First-principles data

formula & space group & theory & result & expt. \\
\hline
BiLaO$_2$Cl$_2$ & P4mm & PBEsol & theoretical E$_{gap}$ 2.55 eV & - \\
bismuth niobium sulfide (BiNbS$_2$) & R3m & r2SCAN & RMS Fermi velocity v$_F$,rms 8.61 10⁵ m/s; middle plasma frequency divided by the lowest 7.9 & - \\
scandium rhenium carbide (Sc$_2$Re$_2$C$_3$) & C2/m & r2SCAN & spin polarization of the current (negative for minority spin) 0.0 %; smallest principal value of the plasma frequency tensor 3.39 eV; max. eigenvalue of the ω$_p$ tensor 4.33 eV; mean resistivity scaling figure of merit ρ$_{0λ}$ 15.9 10⁻¹⁶ Ω m²; resistivity–mean free path product along the most favorable axis 13.2 10⁻¹⁶ Ω m²; resistivity × electron MFP, worst axis 21.9 10⁻¹⁶ Ω m² & - \\
sodium calcium antimonide (NaCaSb) & F$\bar{4}$3m & DD-r²SCANH with spin-orbit coupling & theoretical E$_{gap}$ 2.51 eV & - \\
BaSnB$_2$O$_6$ & R$\bar{3}$ & r²SCAN+rVV10 & static dielectric constant ε$_0$ 10.2 & static permittivity 8.5 (low-temperature cofired ceramic) \\
scandium hafnium osmium silicide (ScHf$_2$Os$_3$Si$_3$) & Amm2 & r²SCAN+rVV10 & calculated density 12.65 g/cm³; formation energy ΔE$_{cp}$ relative to the most competing phases 7 meV atom⁻¹; crystal binding energy relative to isolated atoms 7.32 eV per atom; density of states at the Fermi level 0.24 per eV per atom & - \\
PbBr$_2$ (lead bromide) & Fm$\bar{3}$m & r²SCAN+rVV10 & static dielectric constant ε$_0$ 33.2 & PbBr2 (Pnma): static permittivity 41.79 (radio-frequency, at wavelength 100 (unit not stated)) \\
cesium barium antimonide (CsBaSb) & P$\bar{6}$m2 & r²SCAN+rVV10 & net spin moment 0.00 μB per atom & - \\
MoONCl & P21/m & r²SCAN+D4 & calculated density 3.65 g/cm³; formation energy ΔE$_{cp}$ relative to the most competing phases 246 meV atom⁻¹ & - \\
InLiPo$_2$ & I$\bar{4}$2d & r²SCAN+rVV10 & net spin moment 0.00 μB per atom & - \\
potassium sodium oxide (K$_4$Na$_2$O) & I4/mmm & HSE06 & theoretical E$_{gap}$ 0.00 eV & - \\
scandium palladium hydride (Sc$_2$Pd$_6$H) & P4/mmm & r2SCAN & calculated density 9.49 g/cm³; formation energy ΔE$_{cp}$ relative to the most competing phases -27 meV atom⁻¹; crystal binding energy relative to isolated atoms 4.69 eV per atom; density of states at the Fermi level 0.20 per eV per atom & - \\